Simulation summary

compound; case; functional; mean distance from S to 3 Si neighbours (for the defect's S) [Å]; net spin moment [μB]
4H-CSi; pair made of a S-for-C substitution and a vanadium-for-Si substitution, 4H polytype, charge +2, Cs but nearly C3v symmetry; r2SCAN; 2.190; 1